Q: What does optB88-vdW//rev-vdW-DF2 give for the reaction Cu(hfac)(cod)(g) + 3 Al(C2H5)3(g) → CuAl2(s) + Al(C2H5)2(hfac)(g) + cod(g) + 7 C2H4(g) + 7/2 H2(g) (cod: 1,5-cyclooctadiene, hfac: hexafluoroacetylacetonate) (remark: this method missed its lab check, putting depositions too far uphill)?
A: The electronic reaction energy is 3.86 eV, the reaction free energy with each gas at 1 bar (200 °C) is -2.29 eV, the reaction free energy with each gas at 1 bar (300 °C) is -3.36 eV and the reaction free energy with each gas at 1 bar (400 °C) is -4.43 eV.

Task: estimate the optB88-vdW//rev-vdW-DF2 result for the reaction 5 Ti(CH3)2Cp2(g) + 6 SiH3Cl(g) → Ti5Si3(s) + 10 CpH(g) + 3 SiH2Cl2(g) + 5 C2H4(g) + 6 H2(g) (remark: this method missed its lab check, putting depositions too far uphill).
Answer: electronic reaction energy 8.43 eV, reaction free energy with each gas at 1 bar (200 °C) -1.10 eV, reaction free energy with each gas at 1 bar (300 °C) -2.93 eV and reaction free energy with each gas at 1 bar (400 °C) -4.72 eV